HSE12s gives a (100)-oriented surface of Zn4O3S [I-42m] (11.9-Å-thick slab) a theoretical band-gap energy of 1.12 eV.
HSE06 predicts that a (100)-oriented surface of CaZnPtGe2 [I-4m2] (8.3-Å-thick slab) has a theoretical band-gap energy of 0.00 eV.
HSE06 gives Sc2ZrAl6 [P6/mmm] a theoretical band-gap energy of 0.00 eV.
r2SCAN gives a (001)-oriented surface of Ta2WGe6 [C222] (6.7-Å-thick slab) a theoretical band-gap energy of 0.00 eV.
PBEsol+D3 predicts that a (110)-oriented surface of NaO [Cmce] (4.3-Å-thick slab) has a theoretical band-gap energy of 2.07 eV.
HSE06 predicts that Zn3NiO4 [Cmmm] (remark: not the ground state) has a theoretical band-gap energy of 2.67 eV.
HISS gives CaY2Au2CuIn3 [Amm2] a theoretical band-gap energy of 0.00 eV.
HSEsol predicts that a (100)-oriented surface of Pb2HfRuO6 [I4/m] (8.5-Å-thick slab) has a theoretical band-gap energy of 1.55 eV.
LDA (VWN) predicts that InSn5 [Cmmm] has a theoretical band-gap energy of 0.00 eV.
HSEsol predicts that the (101) surface of Ru2IrSi3 [P4/mmm] (11.2 Å film) has a theoretical band-gap energy of 0.00 eV.
PBEsol predicts that NiAs-type MgSe has a theoretical band-gap energy of 2.35 eV. As measured, MgSe (zincblende, F-43m) has a band gap of 4.0 eV.
r2SCAN predicts that a (10-10)-oriented surface of BaO [P6_3/mmc] (3.9-Å-thick slab) has a theoretical band-gap energy of 2.27 eV. As measured, bulk BaO (rocksalt, Fm-3m) has a band gap of 4.0 eV.
HSE06 gives a (11-20)-oriented surface of Sr2PdAl [R3m] (13.1-Å-thick slab) a theoretical band-gap energy of 0.00 eV.
PBEsol predicts that a (100)-oriented surface of WTaAs3 [C2/m] (22.1-Å-thick slab) has a theoretical band-gap energy of 0.00 eV.
r2SCAN gives Ti4CSb2 [I4/mmm] a theoretical band-gap energy of 0.00 eV.
BEEF-vdW gives the (001) surface of PuTe2 [P4/nmm] (8.7 Å film) a theoretical band-gap energy of 0.00 eV.
HSE06 predicts that hexagonal Ho2O3 (remark: not the ground state) has a theoretical band-gap energy of 5.64 eV. As measured, Ho2O3 (Ia-3) has a band gap of 5.3 eV.
HSE06 predicts that Mn4Co3Ni [Fmm2] has a theoretical band-gap energy of 0.00 eV.
r²SCAN+SOC gives the (100) surface of V5GaAl2 [I4/mmm] (3.7 Å film) a theoretical band-gap energy of 0.00 eV.
r²SCAN+D3(BJ) gives Zr2Se3Te [Cc] (remark: doubtful: so small a gap may close between the k-points) a theoretical band-gap energy of 0.09 eV.
PBEsol+D3(BJ) gives Cs3KAu2P2 [Pm] a theoretical band-gap energy of 0.76 eV.
r2SCAN predicts that a (001)-oriented surface of GaSb [P4_2/mnm] (8.7-Å-thick slab) has a theoretical band-gap energy of 0.92 eV. When bulk GaSb (F-43m) is measured, the band gap is 0.68 eV (300 K).
rev-vdW-DF2 predicts that a (110)-oriented surface of VMnFeAl [F-43m] (8.0-Å-thick slab) (remark: doubtful) has a theoretical band-gap energy of 0.00 eV.
PBEsol+DMFT gives LiLuRhSb [Imm2] a theoretical band-gap energy of 0.56 eV.
HSE06 predicts that a (100)-oriented surface of Cs2VOF5 [I4mm] (12.4-Å-thick slab) (remark: doubtful: the run may have ended in a false, metastable or unconverged electronic or spin state) has a theoretical band-gap energy of 4.59 eV.
HISS predicts that the (100) surface of Ca2LaAu2 [P4/mbm] (11.8 Å film) has a theoretical band-gap energy of 0.00 eV.
HISS gives K2MnHgCl6 [P-1] (remark: not the ground state; doubtful: the cells may differ in a second way, such as a distortion that only some of them made, so their differences needn't come from the stated change) a theoretical band-gap energy of 3.23 eV.
sX-LDA gives a (111)-oriented surface of alpha′-Ag3In (7.2-Å-thick slab) a theoretical band-gap energy of 0.00 eV.
HSE06 gives the (10-10) surface of Sr3PdSn3Bi2 [P-62m] (7.1 Å film) a theoretical band-gap energy of 0.00 eV.
PBEsol gives a (100)-oriented film of PtSiS (about 9 Å thick, with tellurium in place of the outermost sulfur) (remark: doubtful: the gap is so narrow that the bands may be crossed or inverted) a theoretical band-gap energy of 0.13 eV.
HSE06 gives a (110)-oriented surface of LaScZn2 [P4/mmm] (7.3-Å-thick slab) a theoretical band-gap energy of 0.00 eV.
TM gives ordered Hf1.5Zr0.5Ti2Al3 [Imm2] a theoretical band-gap energy of 0.00 eV.